Calculated properties

- NiSi2 in Fm-3m, Re substituting for Ni, 1 in 8: DFT (LDA) density of states within about 0.4 eV of the Fermi level 0.283 states/eV per atom
- Hf3Co in Cmcm, neutral Hf vacancy (15-fold site), 24-atom cell: DFT-HSE06 density of states within about 0.4 eV of the Fermi level 0.786 states/eV per atom
- tetragonal Ca2Pt4Al3Si in P-4m2: DFT-PBEsol density of states within about 0.4 eV of the Fermi level 0.467 states/eV per atom
- SrNi4Cu8 in C2/m, Zn substituting for Ni, 1 in 8: DFT (LDA) density of states within about 0.4 eV of the Fermi level 0.557 states/eV per atom
- TlPdF3 in Pm-3m, neutral Tl-on-Pd antisite, 40-atom cell: WC density of states within about 0.4 eV of the Fermi level 0.225 states/eV per atom
- rutile-type RuO2: HISS density of states within about 0.4 eV of the Fermi level 0.092 states/eV per atom
- cubic Ca4Ag16BiSb3 in P-43m: DFT-PBEsol density of states within about 0.4 eV of the Fermi level 0.344 states/eV per atom, shear modulus (Hill average) 26.12 GPa, Young's modulus (Hill average) 70.76 GPa, highest zone-centre vibration of the computed cell 223.7 cm⁻¹, energy of mixing from CaAg4Bi and CaAg4Sb in the F-43m structure -0.626 meV/atom, Poisson's ratio (Hill average) 0.354
- C14 Laves phase UNi2: DFT-r2SCAN density of states within about 0.4 eV of the Fermi level 1.391 states/eV per atom, spin polarisation near the Fermi level 29.84 %, largest spin moment on one atom 1.405 μB
- corundum-type V2O3, substitutional chlorine on the oxygen site, 1 in 24: GAM (remark: doubtful: the result may owe much to the strain of another method's geometry) density of states within about 0.4 eV of the Fermi level 0.681 states/eV per atom
- rhombohedral Sc4IrCoNi2 in R-3m, substitutional hafnium on the scandium site (8-fold site), 1 in 16: r²SCAN+SOC density of states within about 0.4 eV of the Fermi level 0.620 states/eV per atom
- tetragonal Y2Zn2In in P4/mbm, substitutional scandium on the yttrium site, 1 in 12: r²SCAN+D3(BJ) density of states within about 0.4 eV of the Fermi level 0.656 states/eV per atom
- tetragonal Mg3Pd12Ga in P4/mmm: DFT-r2SCAN density of states within about 0.4 eV of the Fermi level 0.784 states/eV per atom
- trigonal Au7In3 in P-3c1: revTPSS density of states within about 0.4 eV of the Fermi level 0.246 states/eV per atom
- orthorhombic Ti2TaSi6 in C222, neutral silicon vacancy defect (10-fold site), 36-atom cell: DFT-HSE06 density of states within about 0.4 eV of the Fermi level 0.296 states/eV per atom
- MgSc2TaN4 in P2/m: r²SCAN+SOC density of states within about 0.4 eV of the Fermi level 0.152 states/eV per atom
- tetragonal Y2PdAu3Ga4 in P-4m2: HISS density of states within about 0.4 eV of the Fermi level 0.365 states/eV per atom
- rhombohedral BaCaPtAl in R3m, substitutional potassium on the barium site, 1 in 7: DFT-HSE06 density of states within about 0.4 eV of the Fermi level 0.706 states/eV per atom
- LaNiRuGe2 in I-4m2: vdW-DF-C09 density of states within about 0.4 eV of the Fermi level 0.669 states/eV per atom
- cubic NbRh7 in Fm-3m, neutral niobium vacancy defect, 32-atom cell: DFT-PBEsol density of states within about 0.4 eV of the Fermi level 1.048 states/eV per atom
- Ti3Pd2Al2 in R-3m, neutral Al-on-Ti antisite (next to 6 Al, 4 Pd and 4 Ti), 28-atom cell: DFT (LDA) density of states within about 0.4 eV of the Fermi level 1.030 states/eV per atom, spin polarisation near the Fermi level 2.32 %, net spin moment of the cell 4.331 μB, largest spin moment on one atom 0.723 μB
- tetragonal Ti2IrCo2PtAl2 in P-4m2, substitutional iron on the cobalt site (site 2 of 2), 25% Fe: DFT-PBEsol density of states within about 0.4 eV of the Fermi level 0.593 states/eV per atom, spin polarisation near the Fermi level 26.05 %, net spin moment of the cell 3.597 μB, largest spin moment on one atom 1.110 μB
- orthorhombic Ti3Ni in Imm2, substitutional platinum on the nickel site, 1 in 9: DFT-PBEsol density of states within about 0.4 eV of the Fermi level 1.196 states/eV per atom
- monoclinic Ag3In in C2/m, substitutional cadmium on the indium site, 1 in 8: DFT-PBEsol density of states within about 0.4 eV of the Fermi level 0.301 states/eV per atom
- cubic Co7Ga in Fm-3m, substitutional zinc on the gallium site, 1 in 4: DFT (LDA) density of states within about 0.4 eV of the Fermi level 1.539 states/eV per atom, spin polarisation near the Fermi level -52.15 %, net spin moment of the cell 39.43 μB, largest spin moment on one atom 1.450 μB
- monoclinic Nb4VC5 in C2/m, substitutional silicon on the carbon site (next to 4 Nb and 2 V), 1 in 15: DFT-HSE06 density of states within about 0.4 eV of the Fermi level 0.274 states/eV per atom
- orthorhombic La2CuO4, substitutional chromium on the copper site, 1 in 4: DFT-r2SCAN density of states within about 0.4 eV of the Fermi level 0.073 states/eV per atom, spin polarisation near the Fermi level 5.09 %, net spin moment of the cell 3.001 μB, largest spin moment on one atom 2.462 μB
- rhombohedral Re3SnS4Te4 in R3m: OFR2 density of states within about 0.4 eV of the Fermi level 0.422 states/eV per atom
- tetragonal Ir2Ni4GaSi in P-4m2, substitutional germanium on the silicon site, 1 in 4: DFT-r2SCAN density of states within about 0.4 eV of the Fermi level 0.736 states/eV per atom, spin polarisation near the Fermi level -50.19 %, net spin moment of the cell 10.49 μB, largest spin moment on one atom 0.819 μB
- HfNb5Mn4Ru2 in I4mm, far pair: BEEF-vdW density of states within about 0.4 eV of the Fermi level 0.616 states/eV per atom
- La3Ru2Zn9 in C2/m, neutral La interstitial, 28-atom cell: DFT-r2SCAN density of states within about 0.4 eV of the Fermi level 0.624 states/eV per atom
- BaZn2GaP in I4mm, Cs substituting for Ba, 1 in 5: optPBE-vdW density of states within about 0.4 eV of the Fermi level 0.216 states/eV per atom
- rhombohedral Y8SbAs3Te4 in R-3m, neutral tellurium vacancy defect (site 1 of 2), 32-atom cell: LDA (VWN) density of states within about 0.4 eV of the Fermi level 0.423 states/eV per atom